tetragonal TiSiC₂ (space group P4̄m2, #115), neutral interstitial hydrogen (Hᵢ), 32 atoms per supercell, pure elements as reference
functional: DFT-PBEsol
defect formation energy: 0.39 eV

orthorhombic Hf₂ZrIrN (space group Cmcm, #63), lead incorporated on the iridium sublattice (Pb_Ir), 1 of 6 replaced
functional: r2SCAN+SOC
N(E) within ~0.4 eV of EF: 0.500 states/eV per atom

orthorhombic HfTiNiSi₃ (space group Amm2, #38), (010) face, t_film = 7.4 Å
functional: DFT-r2SCAN
remark: doubtful: it includes the strain energy of another functional's geometry
E_surf: 1.72 J/m2

tetragonal CaYPd₅Si₂ (space group P4/mmm, #123), neutral silicon vacancy (V_Si), 36 atoms per supercell, pure elements as reference
functional: r2SCAN+rVV10
defect formation energy: 2.39 eV

monoclinic Sc₂Mn₃Zn₃Cd (space group Cm, #8)
functional: SevenNet-0 (machine-learned potential)
highest zone-center phonon frequency of the computed cell: 220.9 1/cm

HfFe4Pd (space group F-43m)
functional: DFT-r2SCAN
unit-cell parameter a: 6.902 angstrom

rhombohedral ordered Hf₀.₃₇₅Ti₀.₆₂₅N (space group R3̄m, #166), zirconium incorporated on the hafnium sublattice (Zr_Hf) (site 1 of 2), 16.7% Zr doping
functional: DFT-r2SCAN
unit-cell parameter a: 3.081 angstrom
c: 60.29 angstrom
average distance from the dopant site to its 6 nearest neighbors: 2.268 angstrom
volume change per atom: 0.240 %

monoclinic WCl₄ (space group C2/m, #12), tellurium incorporated on the chlorine sublattice (Te_Cl) (site 1 of 3), 1 of 24 replaced
functional: GW (G0W0 from r2SCAN)
remark: doubtful
theoretical largest Eg near the Fermi energy: 1.229 eV

monoclinic Sc₇WSi₁₆ (space group C2, #5), middle pair
functional: r2SCAN+SOC
N(E) within ~0.4 eV of EF: 0.305 states/eV per atom

tetragonal MnFe₆PtNi₂ (space group P4mm, #99)
functional: v2-sregTM
N(E) within ~0.4 eV of EF: 0.929 states/eV per atom
spin polarisation in the vicinity of the Fermi level: -44.04 %
maximum local spin moment: 3.256 μB

La3RhIn3Sn2 (space group P-62m), (10-10) surface, 6.6 Å film
functional: DFT-HSE06
theoretical band gap: 0.00 eV

La3NbO7 (space group Cmcm)
functional: DFT-r2SCAN
ΔEf: -3.65 eV atom⁻¹

monoclinic CdZn₂Se₃ (space group Cc, #9), (010) face, t_film = 18.4 Å
functional: mBEEF
EA: 4.18 eV

monoclinic ordered Sc₂S₀.₅Te₂.₅ (space group C2/m, #12)
functional: PET-OMAD-S (machine-learned potential)
bulk modulus K: 41 GPa

tetragonal Pu₂Ni₂Sn (space group P4/mbm, #127)
functional: DFT-PBEsol
remark: not the ground state
unit-cell parameter a: 7.039 angstrom
c: 3.789 angstrom
calculated density: 12.81 g/cc
average nearest-neighbor distance: 2.650 angstrom
shortest interatomic distance: 2.473 angstrom

trigonal CaZn₂Bi₂ (space group P3̄m1, #164), (101̄1) face, t_film = 10.4 Å
functional: DFT-HSE06
theoretical lowest direct bandgap: 0.932 eV